DFT results

| crystal | symmetry | case | method | remark | isotropic ¹⁷⁷Hf hyperfine coupling a [MHz] | axial ¹⁷⁷Hf hyperfine coupling b (A∥ = a + 2b) [MHz] |
|---|---|---|---|---|---|---|
| HfSiO4 | I41/amd | Y on Hf's site next to interstitial H, charge +1, spin 1/2, about C1 symmetry, nucleus: Hf with 8 O at 2.05 to 2.30 Å, 2.18 Å from the atom with the most spin | PBEsol on HSE06 geometries | the isotropic part lacks core polarization | -9.36 | -0.35 |
| monoclinic HfO2 | - | W substitutional on Hf paired with a S substitutional on O (WHf–SO), charge +1, spin 1/2, on the O site with 4 Hf at a mean 2.20 Å, about C1 symmetry, nucleus: Hf with 7 O at 2.03 to 2.24 Å, 3.23 Å from the atom with the most spin | PBEsol on HSE06 geometries | hardly checked against measurements for such a metal; the isotropic part lacks core polarization | 11.5 | 0.60 |
| HfZrO4 | Pc, monoclinic | N substitutional on O paired with a C substitutional on O (NO–CO), polar orthorhombic phase, Hf and Zr in alternate (001) planes, charge 0, spin 1/2, on the O site with 2 Hf and 2 Zr at a mean 2.19 Å and the O site with 2 Hf and 2 Zr at a mean 2.19 Å, about C1 symmetry, nucleus: Hf with 6 O at 2.02 to 2.22 Å and 1 N at 2.41 Å, 3.63 Å from the atom with the most spin | DD-PBE0 on HSE06 geometries | the isotropic part lacks core polarization | 34.7 | 2.07 |
| monoclinic ZrO2 | - | Hf substitutional on Zr paired with an Al substitutional on Zr (HfZr–AlZr), charge 0, spin 1/2, about C1 symmetry, nucleus: Hf with 7 O at 2.04 to 2.27 Å, part of the defect, 5.68 Å from the atom with the most spin | HSE06 | a lower, rearranged state exists; the isotropic part lacks core polarization | -0.04 | 0.01 |